Compound & Case & Functional & Remark & Intensity-weighted centroid of the harmonic frequencies [cm⁻¹] \\
\hline
amorphous SiO2 with 2.1 OSiMe3/nm² and 2.1 OH/nm² & band of the symmetric C-H stretch of CH3 bonded to Si (9 modes per cell), simulation cell of 1.5 nm² & PBEsol & such values missed their lab check in r2SCAN+rVV10; one small patch, and a learned potential made the glass & 2950 \\
dimerized Si(100)-(2×1) slab with one Si–OH and one Si–H bond per dimer (all Si–OH on the same side of the row) & band of the bend of OH bonded to Si (3 modes per cell) at the reacting site before the step O-H* + HfCl4 → O-HfCl3* + HCl, simulation cell of 1.2 nm² & rev-vdW-DF2 & - & 882 \\